Q: What does r²SCAN give for Au6 Ge1 Sn12 [R-3, no. 148]?
A: The number of 5d electrons per gold atom in filled states is 9.6, the mean energy of the filled gold 5d states measured from the Fermi level is -5.34 eV, the number of 5s electrons per tin atom in filled states is 1.7, the mean energy of the filled tin 5s states measured from the Fermi level is -6.98 eV, the number of 5p electrons per tin atom in filled states is 2.5 and the mean energy of the filled tin 5p states measured from the Fermi level is -3.37 eV.

Q: What does r2SCAN+rVV10 give for C15H19N [P-1]?
A: The number of 2p electrons per carbon atom in filled states is 2.9, the occupied C 2p band centre relative to the VBM is -4.90 eV, the number of 1s electrons per hydrogen atom in filled states is 0.7, the occupied H 1s band centre relative to the VBM is -5.48 eV, the number of 2p electrons per nitrogen atom in filled states is 3.4 and the occupied N 2p band centre relative to the VBM is -3.57 eV.

Task: estimate the r2SCAN+rVV10 result for V2MoSe4S2 [P3m1].
Answer: number of 3p electrons per sulfur atom in filled states 4.3 and occupied S 3p band centre relative to the VBM -3.86 eV

Q: What does r²SCAN give for Al2 Ge1 Pd6 [P42/mnm, no. 136]?
A: The number of 4p electrons per germanium atom in filled states is 2.6 and the mean energy of the filled germanium 4p states measured from the Fermi level is -5.08 eV.

Q: What does r²SCAN give for Ag1 Au1 Zn6 [R-3, no. 148]?
A: The number of 4d electrons per silver atom in filled states is 9.9, the mean energy of the filled silver 4d states measured from the Fermi level is -5.37 eV, the number of 5d electrons per gold atom in filled states is 9.8, the mean energy of the filled gold 5d states measured from the Fermi level is -5.12 eV, the number of 3d electrons per zinc atom in filled states is 10 and the mean energy of the filled zinc 3d states measured from the Fermi level is -7.80 eV.

Task: estimate the r²SCAN result for F1 Gd1 O1 [P4/nmm, no. 129].
Answer: number of 2p electrons per fluorine atom in filled states 5.6 and occupied F 2p band centre relative to the VBM -4.04 eV

Q: What does r²SCAN give for Ca1 Fe1 Ge2 Ru1 [I-4m2, no. 119]?
A: The number of 3d electrons per iron atom in filled states is 6.7, the mean energy of the filled iron 3d states measured from the Fermi level is -2.98 eV, the number of 4d electrons per ruthenium atom in filled states is 7.6, the mean energy of the filled ruthenium 4d states measured from the Fermi level is -2.57 eV, the number of 4s electrons per germanium atom in filled states is 1.5 and the mean energy of the filled germanium 4s states measured from the Fermi level is -9.29 eV.

Task: estimate the r²SCAN result for As1 Ir2 La1 Sn1 [P4/nmm, no. 129].
Answer: number of 5s electrons per tin atom in filled states 1.3, mean energy of the filled tin 5s states measured from the Fermi level -8.16 eV, number of 5p electrons per tin atom in filled states 2.7, mean energy of the filled tin 5p states measured from the Fermi level -3.46 eV, number of 4s electrons per arsenic atom in filled states 1.5 and mean energy of the filled arsenic 4s states measured from the Fermi level -12.01 eV

Task: estimate the r2SCAN+U+rVV10 result for RbK2MnBr6 [P21/c].
Answer: number of 4p electrons per bromine atom in filled states 5.6 and occupied Br 4p band centre relative to the VBM -1.45 eV

Task: estimate the r²SCAN result for F6 Ra1 Ti1 [R-3m, no. 166].
Answer: number of 3d electrons per titanium atom in filled states 1.7, occupied Ti 3d band centre relative to the VBM -2.71 eV, number of 2p electrons per fluorine atom in filled states 5.6 and occupied F 2p band centre relative to the VBM -1.54 eV

Task: estimate the r²SCAN result for La1 Ni1 Rh1 [P-6m2, no. 187].
Answer: number of 4d electrons per rhodium atom in filled states 8.4 and mean energy of the filled rhodium 4d states measured from the Fermi level -2.27 eV

Q: What does r²SCAN give for As2 La3 N4 Ta2 [I4/mmm, no. 139]?
A: The number of 5d electrons per lanthanum atom in filled states is 1.7, the mean energy of the filled lanthanum 5d states measured from the Fermi level is -3.40 eV, the number of 4f electrons per lanthanum atom in filled states is 0.2, the mean energy of the filled lanthanum 4f states measured from the Fermi level is -2.35 eV, the number of 5d electrons per tantalum atom in filled states is 3.0 and the mean energy of the filled tantalum 5d states measured from the Fermi level is -3.96 eV.

Task: estimate the r2SCAN+rVV10 result for Br1 Cl3 Cu1 [P-1, no. 2].
Answer: number of 3d electrons per copper atom in filled states 9.3, mean energy of the filled copper 3d states measured from the Fermi level -3.09 eV, number of 4p electrons per bromine atom in filled states 4.9, mean energy of the filled bromine 4p states measured from the Fermi level -2.19 eV, number of 3p electrons per chlorine atom in filled states 5.4 and mean energy of the filled chlorine 3p states measured from the Fermi level -2.60 eV

Task: estimate the r2SCAN+rVV10 result for O6 Pb3 W1 [P21/c, no. 14].
Answer: number of 6s electrons per lead atom in filled states 1.8, occupied Pb 6s band centre relative to the VBM -5.83 eV, number of 6p electrons per lead atom in filled states 1.0, occupied Pb 6p band centre relative to the VBM -2.97 eV, number of 5d electrons per tungsten atom in filled states 3.1 and occupied W 5d band centre relative to the VBM -4.60 eV

Q: What does r²SCAN give for Ru3 Sc1 Zr2 [P4/mmm, no. 123]?
A: The number of 3d electrons per scandium atom in filled states is 1.8, the mean energy of the filled scandium 3d states measured from the Fermi level is -1.96 eV, the number of 4d electrons per zirconium atom in filled states is 2.9, the mean energy of the filled zirconium 4d states measured from the Fermi level is -2.59 eV, the number of 4d electrons per ruthenium atom in filled states is 7.4 and the mean energy of the filled ruthenium 4d states measured from the Fermi level is -2.21 eV.

Task: estimate the r2SCAN+rVV10 result for C2H4ONF [P-1, no. 2].
Answer: number of 2p electrons per carbon atom in filled states 2.2, occupied C 2p band centre relative to the VBM -5.30 eV, number of 1s electrons per hydrogen atom in filled states 0.6, occupied H 1s band centre relative to the VBM -5.76 eV, number of 2p electrons per oxygen atom in filled states 4.7 and occupied O 2p band centre relative to the VBM -2.42 eV

Task: estimate the r²SCAN result for LaZn2Ge2 [I4/mmm].
Answer: number of 4s electrons per germanium atom in filled states 1.6, mean energy of the filled germanium 4s states measured from the Fermi level -8.49 eV, number of 4p electrons per germanium atom in filled states 3.2 and mean energy of the filled germanium 4p states measured from the Fermi level -3.20 eV

Task: estimate the r²SCAN result for Cl1 K1 O3 S1 [Pnma, no. 62].
Answer: number of 2p electrons per oxygen atom in filled states 4.8 and occupied O 2p band centre relative to the VBM -2.54 eV

Task: estimate the r²SCAN result for K1 O3 Pt1 Sr1 [C2/m, no. 12].
Answer: number of 3p electrons per potassium atom in filled states 6.0, mean energy of the filled potassium 3p states measured from the Fermi level -12.98 eV, number of 5d electrons per platinum atom in filled states 8.0, mean energy of the filled platinum 5d states measured from the Fermi level -3.45 eV, number of 2p electrons per oxygen atom in filled states 5.1 and mean energy of the filled oxygen 2p states measured from the Fermi level -3.01 eV

Q: What does r²SCAN give for Ca3 Sn4 Zn2 [C2/m, no. 12]?
A: The number of 3d electrons per zinc atom in filled states is 10, the mean energy of the filled zinc 3d states measured from the Fermi level is -7.91 eV, the number of 5s electrons per tin atom in filled states is 1.6, the mean energy of the filled tin 5s states measured from the Fermi level is -7.58 eV, the number of 5p electrons per tin atom in filled states is 3.6 and the mean energy of the filled tin 5p states measured from the Fermi level is -2.55 eV.

Task: estimate the r²SCAN result for Hf1 O6 Pb1 U1 [P-31c, no. 163].
Answer: number of 6s electrons per lead atom in filled states 1.9, occupied Pb 6s band centre relative to the VBM -5.45 eV, number of 6p electrons per lead atom in filled states 0.8, occupied Pb 6p band centre relative to the VBM -3.36 eV, number of 6d electrons per uranium atom in filled states 1.7 and occupied U 6d band centre relative to the VBM -3.76 eV

Task: estimate the r²SCAN result for Pd1 Sc1 Sn2 [P4/mmm, no. 123].
Answer: number of 3d electrons per scandium atom in filled states 2.0, mean energy of the filled scandium 3d states measured from the Fermi level -2.09 eV, number of 4d electrons per palladium atom in filled states 9.4, mean energy of the filled palladium 4d states measured from the Fermi level -3.04 eV, number of 5s electrons per tin atom in filled states 1.4 and mean energy of the filled tin 5s states measured from the Fermi level -7.64 eV

Q: What does r²SCAN give for Al4 Co1 Ni1 Y2 [Amm2, no. 38]?
A: The number of 4d electrons per yttrium atom in filled states is 2.1, the mean energy of the filled yttrium 4d states measured from the Fermi level is -2.12 eV, the number of 3d electrons per cobalt atom in filled states is 8.0, the mean energy of the filled cobalt 3d states measured from the Fermi level is -1.40 eV, the number of 3d electrons per nickel atom in filled states is 8.9 and the mean energy of the filled nickel 3d states measured from the Fermi level is -2.12 eV.

Q: What does r²SCAN give for Au4 In7 Mg3 [C2/m, no. 12]?
A: The number of 5d electrons per gold atom in filled states is 9.7, the mean energy of the filled gold 5d states measured from the Fermi level is -5.09 eV, the number of 5s electrons per indium atom in filled states is 1.3, the mean energy of the filled indium 5s states measured from the Fermi level is -5.23 eV, the number of 5p electrons per indium atom in filled states is 2.2 and the mean energy of the filled indium 5p states measured from the Fermi level is -3.54 eV.